Computed values

| compound | symmetry | method | result |
|---|---|---|---|
| Cs₇PTe₂ | P6₃/mmc | PBE | V/N 55.9 A^3/atom |
| cesium lanthanum fluoride CsLaF₄ | P4/mmm | evGW0 from PBE | minimum direct band gap (evGW0) 10.28 eV |